Crystal  Symmetry  Case  Functional  Remark  Result
PdNiGe  P4/nmm  neutral N interstitial (N_i), cell size N_atoms = 24  r²SCAN  -  density of states within about 0.4 eV of the Fermi energy 0.407 states/eV per atom
IrCoGa2  Fm-3m  -  LDA  -  density of states within about 0.4 eV of the Fermi energy 0.548 states/eV per atom; largest on-site spin moment 0.000 μ_B
TiAgCuAl9  P4mm  -  PBEsol  -  density of states within about 0.4 eV of the Fermi energy 0.409 states/eV per atom
Sr2AgGeSi2  Fmmm  -  LDA  -  density of states within about 0.4 eV of the Fermi energy 0.255 states/eV per atom
Ta2MoVS8  Pmm2  neutral S vacancy (next to 1 Mo and 2 Ta), 24-atom cell  HSE06+D3(BJ)  -  density of states within about 0.4 eV of the Fermi energy 0.172 states/eV per atom; near-EF spin polarization -18.72 %; net magnetic moment of the simulation cell (spin only) 5.212 μ_B; largest on-site spin moment 1.497 μ_B
Fe2CoAl4  I4/mmm  In on the Al site (InAl), site fraction 1/16  r²SCAN  doubtful: the average over energy may be far from the value at the Fermi level itself, and can even change the other way  density of states within about 0.4 eV of the Fermi energy 0.693 states/eV per atom
HfZrGa6  P4/mmm  Sn substituting for Ga (next to 8 Ga and 4 Hf), 1 in 24  r2SCAN+rVV10  -  density of states within about 0.4 eV of the Fermi energy 0.408 states/eV per atom
Ta10Ga6C  P-31m  neutral O interstitial (O_i), cell size N_atoms = 34  MGGAC  -  density of states within about 0.4 eV of the Fermi energy 0.308 states/eV per atom
YPdAs  P4/nmm  neutral N interstitial, 24-atom cell  TASK  -  density of states within about 0.4 eV of the Fermi energy 0.290 states/eV per atom
YPt2Ge  P63/mmc  -  r²SCAN  -  density of states within about 0.4 eV of the Fermi energy 0.366 states/eV per atom
HfTiMoSi6  P2  -  optPBE-vdW  -  density of states within about 0.4 eV of the Fermi energy 0.294 states/eV per atom
PtIn5  P21/m  (100) surface, 8.3 Å film  r²SCAN  -  density of states within about 0.4 eV of the Fermi energy 0.457 states/eV per atom
Ti2W3N5  P-6m2  -  AM05  -  density of states within about 0.4 eV of the Fermi energy 0.318 states/eV per atom
Nb3CrAl2C2  P3m1  -  r2SCAN+SOC  -  density of states within about 0.4 eV of the Fermi energy 0.444 states/eV per atom
Ti3AgCu4  Pmm2  -  r2SCAN+SOC  -  density of states within about 0.4 eV of the Fermi energy 0.758 states/eV per atom
V3Cr5  Cmmm  Nb on the vanadium site (Nb_V) (site 1 of 2), site fraction 1/12  HSE06  -  density of states within about 0.4 eV of the Fermi energy 0.551 states/eV per atom
TiNb2As  P1  neutral vacant Nb site (VNb) (14-fold site), cell size N_atoms = 32  mBEEF  -  density of states within about 0.4 eV of the Fermi energy 0.830 states/eV per atom
Ir3Co11  P-6m2  -  LDA  -  density of states within about 0.4 eV of the Fermi energy 1.313 states/eV per atom; near-EF spin polarization -12.82 %; largest on-site spin moment 1.570 μ_B
Ti6Ga2C  P4/mmm  neutral vacant Ti site (VTi) (12-fold site), cell size N_atoms = 36  LDA  -  density of states within about 0.4 eV of the Fermi energy 1.001 states/eV per atom
fct CoPt  -  Al on the Co site (AlCo), site fraction 1/16  HSE03  doubtful: the cell isn't fully relaxed  density of states within about 0.4 eV of the Fermi energy 0.307 states/eV per atom; near-EF spin polarization -33.78 %; net magnetic moment of the simulation cell (spin only) 39.01 μ_B; largest on-site spin moment 2.494 μ_B
MgIn5Se8  I-4m2  -  HSE12s  -  density of states within about 0.4 eV of the Fermi energy 0.196 states/eV per atom
hexagonal yttrium disilicide  -  Ti on the Si site (TiSi), site fraction 1/24  PBEsol  -  density of states within about 0.4 eV of the Fermi energy 0.525 states/eV per atom
Ag2CdAlTe4  C2  -  rMS-RPBEl  -  density of states within about 0.4 eV of the Fermi energy 0.519 states/eV per atom
Cu2Cr3SbSe8  R-3m  -  r²SCAN  -  density of states within about 0.4 eV of the Fermi energy 0.286 states/eV per atom; near-EF spin polarization 14.92 %; largest on-site spin moment 3.006 μ_B
Zr8Zn7Cu  Cmmm  middle pair  PBEsol  -  density of states within about 0.4 eV of the Fermi energy 0.678 states/eV per atom
Heusler NbCo2Al  Fm-3m  Cu substituting for Co, 12.5% Cu  PBEsol  -  density of states within about 0.4 eV of the Fermi energy 0.543 states/eV per atom; near-EF spin polarization 0.07 %; net magnetic moment of the simulation cell (spin only) 6.539 μ_B; largest on-site spin moment 1.119 μ_B
TiV2Sn  P42/mmc  Nb on the Ti site (Nb_Ti), 25% Nb substitution  r2SCAN+SOC  doubtful: the cells may differ in a second way, such as a distortion that only some of them made, so their differences needn't come from the stated change  density of states within about 0.4 eV of the Fermi energy 1.251 states/eV per atom
YbNi2Si2  I4/mmm  neutral Yb vacancy, 25-atom cell  HISS  -  density of states within about 0.4 eV of the Fermi energy 0.454 states/eV per atom
Rb2TiF5  P4/mmm  Ru on the Ti site (RuTi), site fraction 1/4  WC  -  density of states within about 0.4 eV of the Fermi energy 0.286 states/eV per atom; near-EF spin polarization 82.68 %; net magnetic moment of the simulation cell (spin only) 2.048 μ_B; largest on-site spin moment 0.730 μ_B
TiCuAl5  R3m  Zn on the Al site (ZnAl) (site 4 of 5), site fraction 1/20  HSE06  -  density of states within about 0.4 eV of the Fermi energy 0.469 states/eV per atom
ZrIrCuAl  F-43m  -  r²SCAN  -  density of states within about 0.4 eV of the Fermi energy 0.585 states/eV per atom
YScAgIn  F-43m  neutral Y on the In site (YIn), cell size N_atoms = 32  HSE06  -  density of states within about 0.4 eV of the Fermi energy 0.626 states/eV per atom